1. Ta5W11 (Pm): r²SCAN mean Bader atomic volume of tantalum 14.8 Å^3, mean Bader atomic volume of tungsten 17.2 Å^3